DFT results

crystal & symmetry & system & method & remark & result \\
\hline
α-Al2O3 & R-3c & Ca on Al's site next to Cl on O's site, charge 0, atom: Ca with 6 O at 2.02 to 2.85 Å and 1 Cl at 2.49 Å, part of the defect & HSE06 ΔSCF on r2SCAN geometries & such values missed their lab check, which had only other elements & Ca 2p XPS chemical shift vs. Ca on the Al site (q = -1) 0.75 eV \\
Fd-3m diamond doped to a level of 2.8×10²¹/cm³ by replacing 1.56% of its C with Te & - & ordered neutral dopants, r2SCAN lattice parameters of the pristine host, site symmetry 3m, spin-orbit coupling neglected & LAK on r2SCAN geometries & not checked against measurements; another form is close in energy, and other methods may prefer it; one dopant per cell can't show mixed charge states & no. of free carriers per dopant (host conduction or valence band) 0.00 \\
decomposition of adsorbed Al(CH$_3$CH(CH$_2$)CH$_3$)2(Me-amd) to adsorbed Al(CH$_3$CH(CH$_2$)CH$_3$)2 and adsorbed Me-amd on the Al/Ru-terminated (110) surface of RuAl & - & Me-amd: N,N'-dimethylacetamidinate & optB88-vdW//rev-vdW-DF2 & this method puts whole depositions too far uphill & energy change of the surface reaction, each species adsorbed on its own 0.01 eV \\
twin boundary on (31-43) in WC-type WC & - & - & PBEsol + Landauer transport & the same calculation in r2SCAN missed its lab check on pure metals' clean boundaries & RA product 9.06 fΩ m²; mean reflection coefficient for electrons 73.5 %; area-normalized Landauer conductance 0.08113 ×10¹⁵ S/m² \\
In on Hf's site near the interface of amorphous HfO2 on amorphous InGaZnO4 & - & 0.4 Å into the amorphous HfO2 from interface 1, at a site bonded to 6 O & HSE06 & one site in one model; this method missed its lab check & a$_{iso}$ (17O, atom with the most spin, q = 0) -92.5 MHz \\
B substituting for Si at the coincidence interface of tetragonal MoSi2(110) with N-terminated wurtzite AlN(000-1) & - & substituting on the most compressed Si site, one solute atom per 0.71 nm², matched at 4:9 surface cells, rotated by 0.1°, AlN strained by -2.8% and -3.1% & r²SCAN & not checked against measurements; an idealized interface, with no sites tried inside the AlN & energy change on moving the solute from a substitutional site in bulk MoSi$_2$ to the segregation site -0.58 eV \\
reaction Hf(MeCp)(CH3)* → Hf(CH3)* + (MeCp)* on Hf/N-terminated HfN(100) & - & - & rev-vdW-DF2 & this method puts whole depositions too far uphill & energy change of the surface reaction, each species adsorbed on its own 1.31 eV \\
bare Si(100), with buckled dimers (p(2×2)) & - & surface Si atom (bonded to 2 Si, and to O of the adsorbate; 0.3 Å below the adsorbate-free surface's top heavy atom; one of 2 alike) beside reacted RuO4 (inserted into a surface Si-Si bond), coverage 0.85 per nm² & HSE06 ΔSCF on r2SCAN+rVV10 geometries & its lab check passed, but had no case like this; other products may be lower & E$_B$(Si 2p3/2) (adsorbate-free surface E$_{vac}$ = 0, calibrated to one experimental line) 105.23 eV; Si 2p3/2 CLS relative to the substrate component 0.94 eV \\
amorphous indium gallium zinc oxide with an atomic ratio of In:Ga:Zn = 1:1:2 & - & Zn atom (bonded to 4 O; to 5 O without the defect; 3.35 Å from the defect) at an O vacancy with one H 2.1 Å away (charge -1; as H on metal; the missing O was bonded to 2 Ga and 1 Zn; the metals nearest to the vacant site are Ga at 1.4 Å, Ga at 1.4 Å, Zn at 2.1 Å, In at 3.1 Å and Zn at 3.1 Å) & HSE06 on r2SCAN geometries & such values missed their lab check; a learned potential made the glass; metals trap two of the electrons, and in HSE06 such forms are almost never as stable as charge +1 & ⁶⁷Zn NQCC (C_Q) -19.2 MHz \\
Ga$_2$O$_3$ (amorphous) & - & O atom (bonded to 4 Ga at 1.96 to 2.06 Å), quenched, defect-free, sample ID 6 & HSE06 on r2SCAN geometries & such values missed their lab check; a learned potential made the glass & ¹⁷O NMR quadrupolar coupling parameter C_Q -1.90 MHz \\
aqueous [TiCl$_5$(H$_2$O)]⁻ + e⁻ = [TiCl$_5$(H$_2$O)]²⁻ & - & - & r2SCAN-D4/SMD//B3LYP-D4 with 12 explicit outer waters & the method's mean absolute error on like measurements is 0.30 V & standard redox potential (vs. SHE) -0.13 V \\
cubic tantalum mononitride & Fm-3m & freestanding [110]-oriented nanowire, 0.42 nm in diameter,, 4-atom Ta$_2$N$_2$ repeat unit & PBEsol on rescaled r2SCAN geometries & this method missed its lab check on elements' work functions & electron work function 4.12 eV \\
amorphous phase of GeSe & - & reaction Ge-Ge + NH3 → Ge-NH2 + H-Ge of one molecule with one Ge-Ge bond, at one representative 2.47 Å bond, attacked Ge coordinated to 2 Se and 2 Ge, leaving Ge coordinated to 2 Se and 2 Ge at 91°, 102° and 151° to that bond & rev-vdW-DF2 on r2SCAN+rVV10 geometries & the same calculation in r2SCAN+rVV10 missed its lab check on reaction energies; a learned potential made the glass & reaction energy ΔE referenced to the isolated molecule and the bare glass, negative if favorable 1.79 eV \\
Mg_5/α-cristobalite SiO$_2$(101) with 4.9 single Si–OH groups per nm² & - & unreacted on the surface & PBEsol & the same calculation in r2SCAN+rVV10 missed its lab check; may include a change of the surface itself & energy of the heaped or upright form relative to the flat-lying form -0.82 eV \\
orthorhombic dicobalt silicide & Pnma & O atoms dispersed at random in the lattice interstices, 12.0 defects per 100 lattice sites, initialized ferromagnetically & PBEsol & any ferromagnetism of this host is weak, and may not be real & electronic density of states at the Fermi energy, N(E$_F$) 0.76 states/(eV atom) \\
(110)-oriented tungsten with 28.3 × 10¹⁴ hydrogen atoms/cm² added to its bare surface & - & recoil ejection of WH from the surface, collective outward-normal kick to WH, 10 W-W and 4 W-H surface bonds, W 1.73 Å below the highest atom, 0.85 nm² cell, 0 K & r²SCAN & this method missed its lab check on differences between elements' cohesive energies & energy cost of removing a neutral WH group with both fragment and surface held rigid 10.15 eV \\